Calculated properties

With r2SCAN, we obtain for a random solid solution of BaSn₀.₂₃₈Ti₀.₇₆₂O₃ (Pm3̄m) a mixing energy of -4.5 meV/atom, an interaction parameter of -0.123 eV per shared site, a density of 6.29 g/cm³ and a volume above Vegard's law of 1.2 %.